With r2SCAN+rVV10, we obtain for CsErZnSe$_{3}$ (cesium erbium zinc selenide) (Cmcm, no. 63) an isochoric specific heat at 298 K of 0.240 J/(g K).
Calculations on Cs2KVF6 (R-3m) with r2SCAN+U yield an isochoric specific heat at 298 K of 0.477 J/(g K).
With r²SCAN, we obtain for ordered BeGe$_{0.5}$Si$_{0.5}$P$_{2}$ (I-4, no. 82) an isochoric specific heat at 298 K of 0.629 J/(g K).
Calculations on Zn$_{3}$Se$_{2}$S (Cc, no. 9) with r²SCAN yield an isochoric specific heat at 298 K of 0.362 J/(g K).
With r²SCAN, we obtain for BaCuScS$_{3}$ (barium copper scandium sulfide) (Cmcm, no. 63) an isochoric specific heat at 298 K of 0.405 J/(g K).
With r²SCAN, we obtain for Ba$_{2}$Si$_{5}$N$_{8}$ (Pmn2$_{1}$, no. 31) an isochoric specific heat at 298 K of 0.438 J/(g K).
Calculations on nitratine (nitrate of soda) with r²SCAN yield an isochoric specific heat at 298 K of 0.963 J/(g K).
With r²SCAN, we obtain for KNd$_{2}$NbO$_{6}$ (potassium neodymium niobium oxide) (C2/m, no. 12) an isochoric specific heat at 298 K of 0.388 J/(g K).
With r²SCAN, we obtain for LiNbO3-type magnesium titanium trioxide (R3c, no. 161) an isochoric specific heat at 298 K of 0.758 J/(g K).
With r²SCAN, we obtain for CaAgF$_{4}$ (calcium silver fluoride) (I4/mcm, no. 140) an isochoric specific heat at 298 K of 0.588 J/(g K).
Calculations on BaYAgSe2S (Cmcm) with r2SCAN+rVV10 yield an isochoric specific heat at 298 K of 0.274 J/(g K).
With r²SCAN, we obtain for ordered Ba$_{0.25}$Ca$_{0.75}$F$_{2}$ (Pm-3m, no. 221) an isochoric specific heat at 298 K of 0.653 J/(g K).
With r²SCAN, we obtain for manganese tetraphosphide (Cc, no. 9) an isochoric specific heat at 298 K of 0.551 J/(g K).
Calculations on Na$_{2}$Tl$_{2}$B$_{10}$O$_{17}$ (C2/c, no. 15) with r²SCAN yield an isochoric specific heat at 298 K of 0.510 J/(g K).
Calculations on CaMgF4 (C2/c) with r²SCAN yield an isochoric specific heat at 298 K of 0.895 J/(g K).
With r2SCAN+U, we obtain for Mg$_{2}$MnO$_{4}$ (magnesium manganese oxide) (Cmmm, no. 65) an isochoric specific heat at 298 K of 0.738 J/(g K).